Q: What does LDA give for Al2InSc2N5 (R3m)?
A: The volume per atom is 10 Å³ per atom.

Q: What does HSE06 give for NiIrSrP2 (I-4m2)?
A: The volume per atom is 18 Å³ per atom.

Task: estimate the r2SCAN+D3(BJ) result for Ga2Ag2S3Se (R3m).
Answer: volume per atom 24 Å³ per atom

Task: estimate the PET-OMAD-S (machine-learned potential) result for Y3GaSe2 (Immm).
Answer: volume per atom 24 Å³ per atom

Q: What does HSE06 give for RuV2Ti (Immm)?
A: The volume per atom is 14 Å³ per atom.

Task: estimate the PET-OMat-S+D3(BJ) (machine-learned potential) result for AgCs2Sb (Cmcm).
Answer: volume per atom 41 Å³ per atom

Q: What does r2SCAN+D3(BJ) give for Sn3S4Se2 (Cm)?
A: The volume per atom is 24 Å³ per atom.

Q: What does r2SCAN give for HfZr3CN3 (P4mm)?
A: The volume per atom is 12 Å³ per atom.